Calculations on vacancy-assisted diffusion of substitutional Mg on Zn sites in zinc-blende ZnS in F-43m, no. 216 (path: the lowest for long-range travel, charge -2) with DFT (r2SCAN) (remark: a rival form or path lies close; not checked against measurements) yield a migration barrier at a hydrostatic volume change of -1.5% of 1.295 eV, a migration barrier at a hydrostatic volume change of +1.5% of 1.339 eV, a migration barrier at -2% biaxial strain in the (001) plane in the most favourable orientation of 1.140 eV, a migration barrier at +2% biaxial strain in the (001) plane in the most favourable orientation of 1.235 eV, a migration barrier at -1% strain under uniaxial stress along [110] in the most favourable orientation of 1.255 eV and a migration barrier at +1% strain under uniaxial stress along [110] in the most favourable orientation of 1.303 eV.